First-principles data

Crystal & System & Theory & Remark & Result \\
\hline
amorphous Ga-Zn mixed oxide with a molar Ga-to-Zn ratio of 2:1 & Zn atom (bonded to 4 O at 1.89 to 1.99 Å), quenched sample no. 4, free of defects & r²SCAN & such values missed their lab check; a learned potential made the glass & ⁶⁷Zn quadrupole coupling C_Q (eQV_zz/h) 18.7 MHz; asymmetry parameter of the nuclear quadrupole interaction 0.33 \\
amorphous In-Ga-Zn oxide (In:Ga:Zn = 3:2:1) & Zn atom (bonded to 3 O; to 4 O without the defect; 2.70 Å from the defect) at an O vacancy holding one H (charge -1; as H on metal; the missing O was bonded to 1 In, 1 Ga and 2 Zn; nearest metals Ga at 1.8 Å, Zn at 2.1 Å, In at 2.4 Å, Zn at 2.7 Å and Ga at 3.2 Å) & HSE06 on r2SCAN geometries & such values missed their lab check; a learned potential made the glass; it may ionize in a larger cell; metals trap two of the electrons, and in HSE06 such forms are almost never as stable as charge +1 & ⁶⁷Zn quadrupole coupling C_Q (eQV_zz/h) 55.2 MHz \\
amorphous In-Zn mixed oxide with a molar In-to-Zn ratio of 5:1 & Zn atom (bonded to 4 O at 1.92 to 2.09 Å), quenched sample no. 3, free of defects & r²SCAN & such values missed their lab check; a learned potential made the glass & ⁶⁷Zn quadrupole coupling C_Q (eQV_zz/h) 23.1 MHz; asymmetry parameter of the nuclear quadrupole interaction 0.52 \\
amorphous In-Zn oxide (In:Zn = 1:3) & Zn atom (bonded to 4 O; 3.76 Å from the defect) at an O vacancy (charge 0; the missing O was bonded to 4 Zn; nearest metals Zn at 1.6 Å, Zn at 1.8 Å, Zn at 1.9 Å, Zn at 2.1 Å and Zn at 3.5 Å) & r²SCAN & such values missed their lab check; a learned potential made the glass; the sign means little, as η is near 1 & ⁶⁷Zn quadrupole coupling C_Q (eQV_zz/h) 20.0 MHz; asymmetry parameter of the nuclear quadrupole interaction 0.97 \\